Calculated properties

formula; space group; theory; stiffness matrix element C46 [GPa]
O₃PY₃; C2/m, #12; DFT (r2SCAN); 7.4